First-principles data

| Formula | Space group | System | Theory | Remark | Result |
|---|---|---|---|---|---|
| vacancy-compensated Sm-doped Pca2₁ Hf0.5Zr0.5O2, Sm on 6.25% of cation sites and vacancies on 1.56% of O sites | - | stress-free, one quasi-random Hf15Zr15Sm2O63 cell, lowest unconstrained path found for polarization reversal in 32 formula units | DFT-r2SCAN | not checked against measurements | polarization reversal barrier 40.5 meV per formula unit |
| [In(C6H5O2)(H2O)5]²⁺(aq) | - | octahedral, singlet, ligand bound by 1 phenolic O, protonated at phenolic O; ligand, in any protonation state: catecholate | B3LYP-D4/C-PCM with no outer waters | - | maximum harmonic vibrational wavenumber 3796 cm⁻¹ |
| Ti-doped 2H-MoSe2 monolayer (free-standing) with Ti replacing Mo and a neighbouring adsorbed H atom | - | - | r2SCAN+rVV10 with spin–orbit coupling | the same atoms are lower as another defect; such values missed their lab check | (0/-) thermodynamic transition level above the valence band edge 0.50 eV; (0/-) thermodynamic transition level below the conduction band edge 0.97 eV; ε(0/-1) vs. vacuum -4.98 eV |
| O2 adsorbed on the Co/Si termination of CoSi(100) | - | - | rev-vdW-DF2 | some starts fell apart, so it may be short-lived | change in zero-point vibrational energy (ZPVE) upon adsorption 0.05 eV; net atoms-in-molecules (AIM) charge of the adsorbate -1.23 e; change in work function due to adsorption of one adsorbate per 1.17 nm² 0.49 eV; highest unscaled harmonic adsorbate frequency ω_max 659 cm⁻¹ |
| bcc Mo(110)/F/bcc Mo(110) junction with 7.1 F atoms per nm² | - | listed from the bottom up, close-packed rows parallel | DFT-PBEsol | the same calculation in r2SCAN missed its lab check; an idealized interface | minimum work of separation 2.57 J/m2 |
| amorphous AlN | - | reaction Al-N + HF → Al-F + H-N of one molecule with one Al-N bond, at one 2.09 Å bond picked for a low transition state, with the attacked Al bonded to 4 N, and the leaving N to 4 Al at angles of 107°, 107° and 130° to the bond | r2SCAN+rVV10 | a learned potential made the glass | theoretical E_g(Γ) before the molecule arrives 2.92 eV |
| SrCu2Sn2 | C2/m, No. 12 | r2SCAN structure, axes b < c < a | r2SCAN + Boltzmann transport with a constant mean free path | this method missed its lab check | Hall carrier density at 295 K from the absolute value of the average Hall coefficient 2.78 ×10²² cm⁻³; Hall mobility per nm of mean free path at 295 K 1.43 cm²/Vs |
| Cl-passivated Si(001)-(2×1) | - | reaction Ge2H6(g) + Cl* → GeH3* + GeH3Cl(g) (exchange with a surface group; the two bonds swap partners) at a surface Si atom, 2.36 nm² cell | transition-state theory on rev-vdW-DF2//r2SCAN+rVV10 | not checked against measurements | log10 r (r in s⁻¹ per free site), from the gas phase at 1 Torr and 400 °C -14.1; log10 r (r in s⁻¹ per free site), from the gas phase at 1 Torr and 600 °C -10.5; log10 r (r in s⁻¹ per free site), from the gas phase at 1 Torr and 800 °C -8.2; log10 r (r in s⁻¹ per free site), from the gas phase at 1 Torr and 1000 °C -6.6; log10 k (s⁻¹) for barrier crossing from the adsorbed state, 400 °C -5.1 |
| amorphous In-Ga-Zn oxide (In:Ga:Zn = 4:1:1) | - | Ga atom (bonded to 4 O at 1.83 to 1.86 Å), defect-free, quenched sample 3 | HSE06 on r2SCAN geometries | such values missed their lab check; a learned potential made the glass | ⁷¹Ga quadrupolar coupling constant C_Q -17.2 MHz |
| amorphous TiO2 with 4.1 OH per nm² | - | reaction O-H* + MoO2Cl2 → O-MoO2Cl* + HCl at a full inhibitor layer of butanethiol (bound by BuSH + OH* → C4H9S* + H2O; 2.7 per nm²), 1.46 nm² cell | rev-vdW-DF2//r2SCAN+rVV10 | not checked against measurements; an unconfirmed saddle; one patch of a glass that a learned potential made | apparent barrier (transition state vs. separated reactants) -0.46 eV; activation energy from the adsorbed state 0.67 eV; increase in TS energy caused by the inhibitor, relative to the uninhibited surface, each at its best site 0.16 eV |
| Ru(cyclo[C(CHCH3)CHCHCHCH])/Ru(0001) | - | - | optB88-vdW//rev-vdW-DF2 | the same calculation in rev-vdW-DF2 missed its lab check | energy of formation from Ru(s), CH4(g) and H2(g) 6.42 eV |
| gas-phase dissociative ionization e⁻ + AlMe(AsH3) → AlMe⁺ + AsH3 + 2 e⁻ | - | - | PBE0-D3(BJ)//ωB97X-D3(BJ) | not checked against measurements | thermodynamic threshold energy at 0 K 7.79 eV |
| Ti(NH2)* → Ti* + NH2* on the N/Ti-terminated (100) surface of TiN | - | - | harmonic transition-state theory on r2SCAN+rVV10//rev-vdW-DF2 | the same calculation in rev-vdW-DF2 missed its lab check on barriers | log10 k_fwd (s⁻¹) at 200 °C -7.0; log10 k_fwd (s⁻¹) at 300 °C -3.6; log10 k_fwd (s⁻¹) at 400 °C -1.2; log10 of the reverse rate constant in s⁻¹ at 300 °C, per site at unit coverages 10.5 |
| ruthenium at the coincidence-lattice interface of copper (111) with the aluminum-terminated (0001) face of α-phase Al2O3 | - | substituting on the most compressed Cu site, one solute atom per 0.72 nm², matched at 13:4 surface cells, rotated by 13.9°, Al2O3 strained by -4.2% and -4.2% | DFT-r2SCAN | not checked against measurements; an idealized interface, with no sites tried inside the Al2O3; the cell's two interfaces act on each other across the thin layer | segregation energy relative to a substitutional site in bulk Cu (negative = favorable segregation) 0.31 eV |
| Cl-terminated m-HfO2(-111) (9.2 Cl nm⁻²) | - | reaction Hf* + pyridine(g) → Hf(py)* (py = pyridine) at a top Hf atom (originally bonded to 4 O and 3 Cl), 1.31 nm² cell | ωB97M-V//r2SCAN+rVV10 | not checked against measurements; includes the strain of a crowded layer; may include a rearrangement of the surface | reaction energy of the ligand's uptake -1.63 eV |
| pyridine adsorbed on hydroxylated monoclinic ZrO2(-111), with 4.5 bridging OH per nm² | - | coverage 0.75 per nm², intact | RPA@PBEsol//r2SCAN+rVV10 | not checked against measurements | adsorption energy E_ads (negative = exothermic) -1.09 eV |
| borophosphosilicate glass with three B and two P to 14 Si (modelled as Si28B6P4O75) | - | reaction P=O + H2O → P(OH)-OH of one molecule with one P=O bond, at one 1.45 Å bond picked as typical, with the attacked P bonded to O at 1.45, O at 1.56, O at 1.57 and O at 1.61 Å, and the double bond's O to 1 P | rev-vdW-DF2 on r2SCAN+rVV10 geometries | not checked against measurements; the glass is a bond-switching model | insertion energy of the intact molecule from the gas phase to a site beside the bond in the empty glass -0.57 eV |
| bare TiSi2 (C54) (001) | - | reaction Ru(acac)2(CO)2 → Ru(acac)(CO)2* + acac* (with further changes of bonds; Ru(acac)2(CO)2 = bis(acetylacetonato)dicarbonylruthenium), 1.57 nm² cell | optB88-vdW//r2SCAN+rVV10 | r2SCAN+rVV10 missed its lab check on barriers; a higher saddle may lie on the way; a lower, reacted state exists; crowded by its periodic images; includes a rearrangement of the surface; its electronic state is in doubt; other bonds change too; the adsorbed molecule has a nearly broken bond; the slab has a lower form | activation energy from the adsorbed state 1.10 eV |
| gaseous MoF5 | - | name: molybdenum pentafluoride | ωB97M-V without VV10//ωB97X-D3(BJ) | not checked against measurements | α_iso (static, electronic) 6.38 Å^3 |
| one layer of pseudomorphic Mo on W(110) | - | - | r2SCAN+rVV10 | the added element's arrangement is assumed | Mo d-band center relative to E_F, topmost layer -0.21 eV |
| gaseous InH2(NH2)⁻ | - | doublet, anion of: amidodihydridoindium | ωB97X-D3(BJ) | - | net Hirshfeld charge on the In atom -0.13 e; Hirshfeld charge per terminal H on the central In atom -0.23 e; Hirshfeld charge on the NH2 ligand -0.40 e; Hirshfeld atomic spin population of indium 0.77; Hirshfeld spin population per terminal H on the central In 0.06; sum of Hirshfeld atomic spin populations over the amido ligand 0.10 |
| dissociation of adsorbed Si2H6 into adsorbed SiH3SiH2 and an adsorbed H atom on Si-terminated MnP-type RhSi(011) (axes b < a < c) | - | - | harmonic transition-state theory on rev-vdW-DF2 | this method missed its lab check on barriers; no saddle, as the path falls straight to the products | log10 k_fwd (s⁻¹) at 200 °C 12.5; log10 k_fwd (s⁻¹) at 300 °C 12.6; log10 k_fwd (s⁻¹) at 400 °C 12.7; log10 of the probability of reaction per surface impingement from the gas at 300 °C 0.0 |
| adsorbed SO2 on the distorted bare c-TaN(100) surface | - | coverage 0.65 per nm², intact | r2SCAN+rVV10 | distant slab atoms move, so it may depend on the cell's size; the thin slab distorts; the surface is metastable, as it has a lower form | net QTAIM charge of the adsorbate -1.26 e; change in work function on adsorption (ΔΦ) 0.44 eV |
| freestanding (110)-oriented rutile SnO2 (P42/mnm) film 5 cation layers thick | - | bare | r2SCAN+rVV10 | not checked against measurements | average bond length of 2-fold coordinated surface O 1.98 angstrom; average q_Bader of surface O bound to 2 cations -1.21 e; average bond length of 3-fold coordinated surface O 2.07 angstrom; average q_Bader of surface O bound to 3 cations -1.26 e |
| oxygen vacancy near the a-HfO2/a-In3GaZn2O8 interface | - | 1.7 Å into the amorphous In3GaZn2O8 from interface 1, at a site bonded to 1 Ga + 2 In + 1 Zn, Fermi level at the VBM of amorphous In3GaZn2O8, against O2 molecules | DFT-r2SCAN | one site in one model; not checked against measurements | ΔE_f, charge state +1 3.56 eV; ΔE_f, charge state 0 4.15 eV |
| a-InGaZnO (In:Ga:Zn = 4:2:3) | - | In atom (with a share of the trapped electrons; neighbours O at 2.13, 2.31, 2.35 and 2.35 Å; nearest metal Zn at 2.99 Å; 1.78 Å from the defect) at an O vacancy (charge 0; the missing O was bonded to 3 In and 1 Zn; nearest metals In at 1.8 Å, Zn at 1.8 Å, In at 2.5 Å, In at 3.1 Å and Zn at 3.6 Å) | DFT-r2SCAN | such values missed their lab check, which had only other elements; a learned potential made the glass; the sign means little, as η is near 1 | ¹¹⁵In quadrupole coupling C_Q (eQV_zz/h) -269 MHz; EFG asymmetry parameter η 0.90 |
| wurtzite GaN with 16.7% Lu on the cation sublattice | - | (0001) film at -2% biaxial strain, one quasi-random Ga40Lu8N48 cell, single domain | DFT (LDA) | not checked against measurements | e33 0.81 C/m2; e31 -0.61 C/m2; e15 -0.43 C/m2; effective thin-film piezoelectric coefficient e31,f -0.92 C/m2 |
| gas-phase reaction B(OEt)3 + HF → BF(OEt)2 + EtOH | - | - | PBE0-D3(BJ) | - | magnitude of the imaginary vibrational frequency at the first-order saddle point 881 cm⁻¹; d_TS(F-H), breaking bond 1.220 angstrom; d_TS(B-O), breaking bond 1.521 angstrom; transition-state O-H bond length (bond being formed) 1.137 angstrom; transition-state B-F bond length (bond being formed) 1.796 angstrom |
| amorphous In-Ga-Zn oxide (In:Ga:Zn = 1:3:6) | - | In atom (neighbours O at 2.03, 2.11, 2.14, 2.19 and 2.41 Å; nearest metal Ga at 3.18 Å; 4.86 Å from the defect) at an O vacancy (charge +1; the missing O was bonded to 2 Ga and 2 Zn; nearest metals Ga at 1.8 Å, Zn at 2.2 Å, Zn at 2.4 Å, Ga at 3.0 Å and Zn at 3.1 Å) | LAK on r2SCAN geometries | a learned potential made the glass; it may ionize in a larger cell; this form is never the stable one in HSE06 | s contribution to the local spin moment in the PAW sphere 0.005 electrons; l = 1 projected spin population in the atom's PAW augmentation sphere 0.002 electrons; net spin of d character in the atom's projector augmented-wave sphere 0.000 electrons |
| amorphous Al2O3 with 7.2 OH/nm² | - | reaction GeH4 → GeH3* + H*, 1.11 nm² cell | r2SCAN+rVV10 | one patch of a glass that a learned potential made; the slab has a lower form | product-state length of the newly formed Ge–O bond 1.89 angstrom; product-state length of the newly formed H–Al bond 1.60 angstrom |
| aqueous cleavage of the Si-O bond of Si(CH3)3-OSi(OH)3 (a cluster model of a silylated oxide or low-k film) by H2SO4 | - | 3 further explicit waters, etchant at 1 mol/L, its parts already together, direct path with no adduct | LC-ωPBE-D3(BJ)/SMD//B3LYP-D4 | this method missed its lab check; the change with temperature is unreliable | base-10 logarithm of the per-bond Eyring rate in s⁻¹ at 80 °C and a pre-associated etchant concentration of 1 mol L⁻¹ -3.7; base-10 logarithm of the per-bond Eyring rate in s⁻¹ at 160 °C and a pre-associated etchant concentration of 1 mol L⁻¹ -2.4 |
| (2×2)-O_fcc/Ir(111) at θ_O = 0.25 | - | C atom (bonded to 2 F and C, and to O of the surface) of intact adsorbed hexafluorobutadiene, coverage 0.98 per nm² | r2SCAN ΔSCF on r2SCAN+rVV10 geometries | its lab check passed, but had no case like this; at best metastable, as a reacted form is lower; a bond of the surface opens | BE(C 1s) relative to the Fermi edge with single-line experimental calibration 289.38 eV |